Computed values

With r²SCAN+rVV10, we obtain for RhCuSb6 (space group C2/m) an unscreened plasma frequency of 3.11 eV, a √⟨v_F²⟩ of 4.91 ×10⁵ m/s, a ρ0λ product of 26.9 ×10⁻¹⁶ Ω m², an ωp,min of 2.80 eV, a plasma frequency along the direction where it is highest of 3.33 eV and a resistivity scaling figure of merit ρλ for the best axis of 23.4 ×10⁻¹⁶ Ω m².
With r2SCAN, we obtain for NpCo2Ge2 (space group I4/mmm) an unscreened plasma frequency of 3.06 eV, a √⟨v_F²⟩ of 3.40 ×10⁵ m/s, a ρ0λ product of 18.6 ×10⁻¹⁶ Ω m², an ωp,min of 2.85 eV, a plasma frequency along the direction where it is highest of 3.44 eV and a resistivity scaling figure of merit ρλ for the best axis of 15.2 ×10⁻¹⁶ Ω m².
With r²SCAN+rVV10, we obtain for ordered Bi2Te2.5Se0.5 (space group C2/m) an unscreened plasma frequency of 0.35 eV, a √⟨v_F²⟩ of 2.60 ×10⁵ m/s, an ωp,min of 0.20 eV, a plasma frequency along the direction where it is highest of 0.44 eV and a resistivity scaling figure of merit ρλ for the best axis of 848 ×10⁻¹⁶ Ω m².
With r2SCAN, we obtain for VAl (space group Cmmm) an unscreened plasma frequency of 3.19 eV, a √⟨v_F²⟩ of 3.90 ×10⁵ m/s, a ρ0λ product of 19.7 ×10⁻¹⁶ Ω m², an ωp,min of 2.46 eV, a plasma frequency along the direction where it is highest of 3.63 eV and a resistivity scaling figure of merit ρλ for the best axis of 15.4 ×10⁻¹⁶ Ω m².